First-principles data

| compound | method | bulk modulus B$_0$ [GPa] | experiment |
|---|---|---|---|
| t-HfO$_2$ | PBEsol | 207 | HfO2 (PbCl2 type, Pnma): bulk modulus 340 GPa |